Simulation summary

## amorphous InGaZnO₄ generated with a cooling rate of 270 K/ps, O atom (bonded to 1 Ga and 2 Zn; 3.28 Å from the defect) at an O vacancy holding one H (charge +1; as H on metal; the missing O was bonded to 1 In and 3 Zn; nearest metals Zn at 1.9 Å, Zn at 1.9 Å, Zn at 2.3 Å, In at 2.4 Å and Ga at 3.6 Å)
DFT (r2SCAN) results
remark: not checked against measurements; a learned potential made the glass; without the cell's charged background, about 0.2 eV higher per unit of positive charge; with the core hole its sign may differ
initial-state ΔBE(O 1s) vs. the O mean in the defect-free film: -0.04 eV
defect-induced initial-state shift in the O 1s binding energy of the same atom: 0.09 eV

## amorphous InGaZnO_x (In/Ga/Zn molar ratio 3/1/1), O atom (bonded to 4 In; 3.50 Å from the defect) at interstitial H (charge +1; as a hydroxyl; nearest metals In at 2.5 Å, Ga at 2.6 Å, In at 2.7 Å, In at 2.7 Å and In at 2.8 Å)
DFT (r2SCAN) results
remark: not checked against measurements; a learned potential made the glass; without the cell's charged background, about 0.2 eV higher per unit of positive charge; with the core hole its sign may differ
initial-state ΔBE(O 1s) vs. the O mean in the defect-free film: -0.45 eV
defect-induced initial-state shift in the O 1s binding energy of the same atom: 0.07 eV

## amorphous In-Ga-Zn oxide (In:Ga:Zn = 3:1:2), O atom (bonded to 2 In and 1 Zn; 3.76 Å from the defect) at interstitial H (charge +1; as a hydroxyl; nearest metals Zn at 2.5 Å, In at 2.5 Å, Zn at 2.7 Å, In at 2.8 Å and Ga at 3.5 Å)
DFT (r2SCAN) results
remark: not checked against measurements; a learned potential made the glass; includes a lasting rearrangement of the glass; without the cell's charged background, about 0.2 eV higher per unit of positive charge; with the core hole its sign may differ
initial-state ΔBE(O 1s) vs. the O mean in the defect-free film: -0.19 eV
defect-induced initial-state shift in the O 1s binding energy of the same atom: 0.09 eV

## a-InGaO (In:Ga = 1:5), O atom (bonded to 3 Ga; to 1 In and 2 Ga without the defect; 2.67 Å from the defect) at an O vacancy holding one H (charge -1; as H on metal; the missing O was bonded to 3 Ga; nearest metals Ga at 1.8 Å, Ga at 1.9 Å, Ga at 2.2 Å, Ga at 3.3 Å and Ga at 3.9 Å)
DFT (r2SCAN) results
remark: not checked against measurements; a learned potential made the glass; metals trap two of the electrons, and in HSE06 such forms are almost never as stable as charge +1; without the cell's charged background, about 0.2 eV higher per unit of positive charge; with the core hole its sign may differ
initial-state ΔBE(O 1s) vs. the O mean in the defect-free film: -0.28 eV
defect-induced initial-state shift in the O 1s binding energy of the same atom: -0.22 eV

## amorphous InGaZnO_x (In/Ga/Zn molar ratio 5/1/6), O atom (bonded to 3 In and 2 Zn; to 3 In and 1 Zn without the defect; 2.42 Å from the defect) at an O vacancy holding one H (charge +1; as H on metal; the missing O was bonded to 2 In and 2 Zn; nearest metals Zn at 2.0 Å, In at 2.3 Å, Zn at 2.4 Å, In at 2.5 Å and Zn at 2.9 Å)
DFT (r2SCAN) results
remark: not checked against measurements; a learned potential made the glass; without the cell's charged background, about 0.2 eV higher per unit of positive charge; with the core hole its sign may differ
initial-state ΔBE(O 1s) vs. the O mean in the defect-free film: -0.01 eV
defect-induced initial-state shift in the O 1s binding energy of the same atom: 0.47 eV

## amorphous InGaZnO_x (In/Ga/Zn molar ratio 1/1/2), O atom (bonded to 3 In; 3.87 Å from the defect) at interstitial H (charge +1; as a hydroxyl; nearest metals Ga at 2.3 Å, Zn at 2.4 Å, Ga at 2.7 Å, Zn at 2.9 Å and Ga at 3.6 Å)
DFT (r2SCAN) results
remark: not checked against measurements; a learned potential made the glass; without the cell's charged background, about 0.2 eV higher per unit of positive charge; with the core hole its sign may differ
initial-state ΔBE(O 1s) vs. the O mean in the defect-free film: -0.54 eV
defect-induced initial-state shift in the O 1s binding energy of the same atom: 0.00 eV

## amorphous InGaZnO_x (In/Ga/Zn molar ratio 1/2/1), O atom (of a hydroxyl; neighbours Ga at 2.15 Å (which has 5 O), In at 2.19 Å (6 O), In at 2.27 Å (3 O); H at 0.969 Å; 0.97 Å from the defect) at interstitial H (charge -1; as a hydroxyl; nearest metals In at 2.6 Å, Ga at 2.6 Å, In at 2.6 Å, Ga at 2.9 Å and Ga at 3.3 Å)
DFT (r2SCAN) results
remark: not checked against measurements; a learned potential made the glass; metals trap two of the electrons, and in HSE06 such forms are almost never as stable as charge +1; includes a lasting rearrangement of the glass; without the cell's charged background, about 0.2 eV higher per unit of positive charge; with the core hole its sign may differ
initial-state ΔBE(O 1s) vs. the O mean in the defect-free film: 0.87 eV
defect-induced initial-state shift in the O 1s binding energy of the same atom: 1.24 eV

## amorphous InGaZnO_x (In/Ga/Zn molar ratio 1/3/6), O atom (bonded to 1 Ga and 2 Zn; 2.64 Å from the defect) at an O vacancy (charge 0; the missing O was bonded to 2 Ga and 1 Zn; nearest metals Ga at 1.3 Å, Ga at 1.3 Å, Zn at 3.0 Å, Zn at 3.0 Å and Zn at 3.5 Å)
DFT (r2SCAN) results
remark: not checked against measurements; a learned potential made the glass; includes a lasting rearrangement of the glass; with the core hole its sign may differ
initial-state ΔBE(O 1s) vs. the O mean in the defect-free film: -0.33 eV
defect-induced initial-state shift in the O 1s binding energy of the same atom: -0.24 eV

## amorphous InGaZnO_x (In/Ga/Zn molar ratio 1/3/2), O atom (bonded to 1 In and 2 Ga; 3.07 Å from the defect) at interstitial H (charge +1; as a hydroxyl; nearest metals Ga at 2.4 Å, In at 2.7 Å, In at 2.7 Å, Ga at 3.0 Å and Zn at 3.3 Å)
DFT (r2SCAN) results
remark: not checked against measurements; a learned potential made the glass; without the cell's charged background, about 0.2 eV higher per unit of positive charge; with the core hole its sign may differ
initial-state ΔBE(O 1s) vs. the O mean in the defect-free film: 0.09 eV
defect-induced initial-state shift in the O 1s binding energy of the same atom: 0.05 eV

## a-InZnO (In:Zn = 1:3), O atom (bonded to 1 In and 3 Zn; 3.47 Å from the defect) at an O vacancy (charge 0; the missing O was bonded to 2 In and 2 Zn; nearest metals Zn at 1.6 Å, In at 2.0 Å, Zn at 2.2 Å, In at 2.6 Å and Zn at 2.7 Å)
DFT (r2SCAN) results
remark: not checked against measurements; a learned potential made the glass; it may ionize in a larger cell; with the core hole its sign may differ
initial-state ΔBE(O 1s) vs. the O mean in the defect-free film: 0.03 eV
defect-induced initial-state shift in the O 1s binding energy of the same atom: -0.09 eV